First-principles data

Q: What does r2SCAN meta-GGA give for orthorhombic Hf<sub>2</sub>Ti<sub>2</sub>CN<sub>3</sub> (Pmmm, No. 47)?
A: The density ρ is 9.703 g/cm³, the average nearest-neighbor distance is 2.189 Å, the lattice parameter a is 3.127 Å, the cell length b is 4.425 Å, the lattice parameter c is 6.268 Å and the average Ti-site bond length (6 nearest neighbors) is 2.214 Å.

Q: What does r2SCAN meta-GGA give for monoclinic BaMg<sub>2</sub>Pb<sub>3</sub>S<sub>6</sub> (C2/m, No. 12)?
A: The density ρ is 5.589 g/cm³, the average nearest-neighbor distance is 2.757 Å, the lattice parameter a is 7.196 Å, the cell length b is 12.20 Å, the lattice parameter c is 7.164 Å and the β angle of the conventional unit cell is 109.1 °.

Q: What does r2SCAN meta-GGA give for tetragonal Zn<sub>2</sub>ScPd<sub>3</sub> (P4/mmm, No. 123)?
A: The density ρ is 8.999 g/cm³, the average nearest-neighbor distance is 2.696 Å, the lattice parameter a is 3.246 Å, the lattice parameter c is 8.668 Å and the average Zn-site bond length (14 nearest neighbors) is 2.869 Å.

Task: estimate the rVV10 result for monoclinic PtI<sub>2</sub>Br<sub>2</sub> (P2/m, No. 10).
Answer: density ρ 6.662 g/cm³, average nearest-neighbor distance 2.660 Å, lattice parameter a 5.732 Å, cell length b 3.883 Å, lattice parameter c 6.817 Å and β angle of the conventional unit cell 90.86 °

Q: What does r2SCAN meta-GGA give for trigonal CsSrScI<sub>6</sub> (P312, No. 149)?
A: The density ρ is 3.596 g/cm³, the average nearest-neighbor distance is 3.059 Å, the lattice parameter a is 8.047 Å, the lattice parameter c is 8.455 Å and the average Sc-site bond length (6 nearest neighbors) is 2.912 Å.

Q: What does r2SCAN meta-GGA give for rhombohedral RbAcSeTe (R3m, No. 160)?
A: The density ρ is 5.365 g/cm³, the average nearest-neighbor distance is 3.312 Å, the lattice parameter a is 4.735 Å, the lattice parameter c is 24.83 Å and the average Rb-site bond length (6 nearest neighbors) is 3.630 Å.

Task: estimate the rVV10 result for monoclinic Ga<sub>2</sub>Ge<sub>2</sub>TeS (P2/m, No. 10).
Answer: density ρ 4.678 g/cm³, average nearest-neighbor distance 2.479 Å, lattice parameter a 6.889 Å, cell length b 4.027 Å, lattice parameter c 11.73 Å and β angle of the conventional unit cell 104.2 °

Task: estimate the r2SCAN meta-GGA result for cubic CsKRbIrH<sub>6</sub> (F-43m, No. 216).
Answer: density ρ 4.525 g/cm³, average nearest-neighbor distance 2.070 Å, lattice parameter a 8.746 Å, mean nearest-neighbour (NN) distance of cesium for a coordination number of 12 3.134 Å and mean nearest-neighbour (NN) distance of potassium for a coordination number of 12 3.134 Å